Computed values

SiBr4 + TiCl4 → SiBr3Cl + TiBrCl3 (gas-phase ligand exchange); transition-state theory with Eckart tunneling on ωB97M-V//ωB97X-D3(BJ) (remark: not checked against measurements); log₁₀ of the rate coefficient in cm³ molecule⁻¹ s⁻¹ at 100 °C in the high-pressure limit -32.2; log₁₀ of the rate coefficient in cm³ molecule⁻¹ s⁻¹ at 200 °C in the high-pressure limit -28.5; log₁₀ of the rate coefficient in cm³ molecule⁻¹ s⁻¹ at 300 °C in the high-pressure limit -26.1; log₁₀ of the rate coefficient in cm³ molecule⁻¹ s⁻¹ at 400 °C in the high-pressure limit -24.4
the gas-phase protolysis Ga(C2H5)2Cl + HCl → Ga(C2H5)Cl2 + C2H6; transition-state theory with Eckart tunneling on PW6B95-D3(BJ)//ωB97X-D3(BJ) (remark: the same calculation in ωB97M-V missed its lab check on rates); log₁₀ of the rate coefficient in cm³ molecule⁻¹ s⁻¹ at 100 °C in the high-pressure limit -18.0; log₁₀ of the rate coefficient in cm³ molecule⁻¹ s⁻¹ at 200 °C in the high-pressure limit -17.0; log₁₀ of the rate coefficient in cm³ molecule⁻¹ s⁻¹ at 300 °C in the high-pressure limit -16.4; log₁₀ of the rate coefficient in cm³ molecule⁻¹ s⁻¹ at 400 °C in the high-pressure limit -15.8
gas-phase ligand exchange Ir(cod)Cp + Al(CH3)3 → Ir(CH3)(cod) + Al(CH3)2Cp, cod: 1,5-cyclooctadiene; transition-state theory with Eckart tunneling on r2SCAN-D4//ωB97X-D3(BJ) (remark: not checked against measurements; in ωB97M-V at 300 °C it's limited by the products' separation, so only an upper bound; part of the path wasn't followed, so the barrier may be higher); log₁₀ of the rate coefficient in cm³ molecule⁻¹ s⁻¹ at 100 °C in the high-pressure limit -30.6; log₁₀ of the rate coefficient in cm³ molecule⁻¹ s⁻¹ at 200 °C in the high-pressure limit -25.9; log₁₀ of the rate coefficient in cm³ molecule⁻¹ s⁻¹ at 300 °C in the high-pressure limit -22.8; log₁₀ of the rate coefficient in cm³ molecule⁻¹ s⁻¹ at 400 °C in the high-pressure limit -20.6
gas-phase oxidative addition Ru(PhEt) + H2S → RuH(PhEt)(SH), PhEt: ethylbenzene; transition-state theory with Eckart tunneling on r2SCAN-D4//ωB97X-D3(BJ) (ωB97X-V for some structures) (remark: the same calculation in ωB97M-V missed its lab check on rates; in ωB97M-V at 300 °C it's limited by collisions, so only an upper bound; needs a change of spin, so may be far slower; overstated, as the saddle lies below the reactants; may be far slower at low pressure); base-10 logarithm of the bimolecular rate constant in cm³ molecule⁻¹ s⁻¹ for the triplet path at 100 °C in the high-pressure limit -9.4; base-10 logarithm of the bimolecular rate constant in cm³ molecule⁻¹ s⁻¹ for the triplet path at 200 °C in the high-pressure limit -9.3; base-10 logarithm of the bimolecular rate constant in cm³ molecule⁻¹ s⁻¹ for the triplet path at 300 °C in the high-pressure limit -9.3; base-10 logarithm of the bimolecular rate constant in cm³ molecule⁻¹ s⁻¹ for the triplet path at 400 °C in the high-pressure limit -9.3